With TASK, we obtain for Ti on In's site near the interface of amorphous HfO2 on amorphous In2O3 (3.0 Å into the amorphous In2O3 from interface 1) (remark: one site in one model; a metastable level in HSE06; the glass itself may hold the carrier; the same calculation in HSE06 missed its lab check) a (+3/+2) charge transition level above the a-In₂O₃ VBM of 0.84 eV and a (+2/+1) charge transition level above the a-In₂O₃ VBM of 0.21 eV.